Calculated properties

ordered Sb2Te0.5Se2.5 (R-3m) was studied in r2SCAN+rVV10, where its atomic volume equals 28.1 Å^3/atom.